Calculated properties

Calculations on Mn(NH3)S (P-1, triclinic) (transition: Néel) with PBE+U linear response yield a Curie-Weiss temperature by linear response of -862 K.